1. B<sub>7</sub>Ga<sub>24</sub>N<sub>32</sub>Nb (P1, triclinic): HSE06 calculated band gap 1.60 eV